Calculated properties

Li3Cu (Pmm2)
functional: HSE06
remark: without LO-TO splitting
highest phonon wavenumber at q = 0 (without LO–TO splitting): 423 1/cm

Zr4PdZn (P4/mmm)
functional: PBEsol
formation energy per atom: -0.36 eV per atom

NaAgC2N2 (R-3m)
functional: GAM
calculated electronic band gap: 3.08 eV

Mo2W2Se7S (Cm), -0.5% uniaxial strain along [001]
functional: PET-MAD-S 1.6+D3(BJ) (machine-learned potential)
minimum optical phonon frequency ω_min at the Γ point (imaginary modes negative): 18.14 1/cm

BaSnS3 (C2/m)
functional: HSE06
calculated electronic band gap: 1.63 eV

AsSeCl (P2_1/m)
functional: rVV10
Hill shear modulus: 13.74 GPa
Young's modulus (Voigt–Reuss–Hill average): 35.36 GPa
Poisson's ratio (Hill): 0.287
hole effective mass (harmonic mean over directions): 1.793 m_e

ScBr2I (P63/mmc), on the lattice of TlBr2I
functional: r2SCAN
mean NN distance: 3.215 Å
average distance from the Sc site to its 6 nearest neighbors: 3.075 Å

V4Mn2Ir5Ru (I4/mmm)
functional: PBEsol+DMFT
largest lasting magnetic moment of any d shell in the paramagnetic regime: 3.509 Bohr magnetons
largest instantaneous d-shell magnetic moment: 3.681 Bohr magnetons

Al5PAs2Sb2 (R3m)
functional: PBEsol
remark: doubtful
effective mass of electrons: 0.14 m_e

BaBi2O4 (C2/m), +2.4% biaxial strain in the (100) plane
functional: r²SCAN+D3(BJ)
remark: without LO-TO splitting
highest phonon wavenumber at q = 0 (without LO–TO splitting): 672 1/cm

RhClIBr (C2)
functional: MACE-MPA-0+D3(BJ) (machine-learned potential)
K_0: 25 GPa

LaGaSe2 (Pmc2_1)
functional: HISS
K_0: 65 GPa

CoNbO3 (R-3)
functional: r2SCAN
remark: without LO-TO splitting
highest phonon wavenumber at q = 0 (without LO–TO splitting): 612 1/cm

NiAs2 (nickel diarsenide) (C2/c)
functional: r2SCAN
Hill shear modulus: 54.04 GPa
Young's modulus (Voigt–Reuss–Hill average): 134.9 GPa
Poisson's ratio (Hill): 0.248
longitudinal wave velocity of the polycrystalline aggregate: 4.965 km/s
polycrystalline transverse sound velocity: 2.874 km/s

Mn4TlAl (Cmmm)
functional: PBEsol
mean atomic volume: 12.8 A^3/atom

RbMgSb (P4/nmm)
functional: LDA
remark: doubtful
static relative permittivity: 12.1

SrCa3Ga2 (P4mm)
functional: r2SCAN
formation energy per atom: -0.34 eV per atom

Sr3SSe2 (P-3m1)
functional: r2SCAN
K_0: 47 GPa

LaAg2GeSi (I4mm), +2.4% biaxial strain in the (001) plane
functional: HSE06
mean atomic volume: 20.9 A^3/atom

InGa4Sb5 (I-4m2)
functional: PET-OMat-S+D3(BJ) (machine-learned potential)
formation energy per atom: -0.07 eV per atom

TiV2Au (F-43m)
functional: PBEsol
mean atomic volume: 14.6 A^3/atom

HfMo4 (R-3m)
functional: HSE06
mean atomic volume: 16.3 A^3/atom

10H-ZnS (P63mc), +0.75% biaxial strain in the (11-20) plane
functional: PBEsol
calculated direct band gap: 2.012 eV
experimental value: unstrained ZnS (zinc blende, F-43m): band gap 3.68 eV (direct, bulk)

RbKTl2Cl4 (P2/m)
functional: LDA
calculated electronic band gap: 3.14 eV